DFT results

Task: estimate the r2SCAN+rVV10 result for a surface Ni atom (bonded to 5 Si, and to Hf of the adsorbate; 0.2 Å below the adsorbate-free surface's top heavy atom) beside intact adsorbed HfCl4 on bare NiSi(010), in the setting Pnma, whose b is the shortest axis (coverage 0.89 per nm²) (remark: the thin slab distorts; the surface is metastable, as it has a lower form).
Answer: shortest bond length Ni-Si 2.29 Å, longest bond length Ni-Si 2.56 Å and bond length Ni-Hf (to the adsorbate) 2.43 Å